Calculated properties

CCSD(T)//ωB97X-D3(BJ) gives the reaction ZrCl2(OH)2(g) + e⁻ → ZrCl2(OH)⁻(g) + OH(g) (remark: not checked against measurements) a 0 K thermochemical threshold energy of 4.35 eV.